Computed values

[RPA, on RPBE's structures] Hf3Al (001) in #63: E_ads^RPA(CO) = -3.37 eV
[RPA, on RPBE's structures] Pt3Sb4Te2 in P31m, (10-10) surface, sites: 2: E_ads^RPA(CO) = -0.78 eV
[RPA, on RPBE's structures] LaNiRuB2 (001) in #119: E_ads^RPA(CO) = -1.31 eV
[RPA, on RPBE's structures] Ti6ZnGa (0001) in #187, sites: 2: E_ads^RPA(CO) = -2.14 eV
[RPA, on RPBE's structures] Cr3Ni (001) in #65: E_ads^RPA(CO) = -1.42 eV
[RPA, on RPBE's structures] WMo (001) in #65, sites: 2: E_ads^RPA(CO) = -1.40 eV
[RPA, on RPBE's structures] Sc2AgS in Cmcm, (010) surface: E_ads^RPA(CO) = -0.45 eV
[RPA, on RPBE's structures] ruthenium (111) in #225: E_ads^RPA(CO) = -1.54 eV
[RPA, on RPBE's structures] ZrNbC2 (10-14) in #166, sites: 2: E_ads^RPA(CO) = -0.09 eV
[the study of adsorption in the RPA (on RPBE's orbitals and r²SCAN+rVV10's structures)] MgTiN2 in R-3m, (10-14) surface, sites: 2: E_ads^RPA(CO) = -0.19 eV, RPA energy of atop CO relative to its most stable non-atop site = -0.57 eV
[RPA, on RPBE's structures] Rh2Ge (111) in #225, sites: 2: E_ads^RPA(CO) = -1.35 eV
[RPA, on RPBE's structures] Zr2Co3Ga (0001) in #194: E_ads^RPA(CO) = -1.60 eV
[RPA, on RPBE's structures] SrNi5As3 (001) in #63: E_ads^RPA(CO) = -1.41 eV
[RPA, on RPBE's structures] Ti10Ga3Sb3 (10-10) in #189: E_ads^RPA(CO) = -2.01 eV
[RPA, on RPBE's structures] MgRuGa (103) in #107, sites: 2: E_ads^RPA(CO) = -1.94 eV
[RPA, on RPBE's structures] LiAg5Cd4 (001) in #2 (remark: relaxed again to a volume 9% larger than its try's): E_ads^RPA(CO) = 0.07 eV
[RPA, on RPBE's structures] Ho3Cu2Ga3 (001) in #63: E_ads^RPA(CO) = -2.31 eV
[RPA, on RPBE's structures] Ta3Ru4Cu (001) in #47: E_ads^RPA(CO) = -1.76 eV
[RPA, on RPBE's structures] TiGaSi in Cmcm, (010) surface: E_ads^RPA(CO) = -1.06 eV
[RPA, on RPBE's structures] SmAg4Cd (111) in #216, sites: 2: E_ads^RPA(CO) = -0.71 eV
[RPA, on RPBE's structures] MgRhSi (010) in #62, sites: 2: E_ads^RPA(CO) = -1.13 eV
[RPA, on RPBE's structures] HfZr2N2 (0001) in #164, sites: 2: E_ads^RPA(CO) = -3.10 eV
[RPA, on RPBE's structures] rock-salt TiN in Fm-3m, (100) surface: E_ads^RPA(CO) = -0.41 eV
[RPA, on RPBE's structures] Mo2Ir2PtB5 (010) in #44: E_ads^RPA(CO) = -1.86 eV